Calculated properties

| Crystal | Symmetry | Method | Debye temperature Θ<sub>D</sub> from the average sound velocity [K] |
|---|---|---|---|
| orthorhombic Al1 In3 P1 Sb3 | Amm2, #38 | PBEsol | 229.4 |